Crystal  Symmetry  Method  Electrical resistivity at 300 K [micro-ohm cm]
Ti2TaNbC4  P4/mmm  GGA-PBEsol  17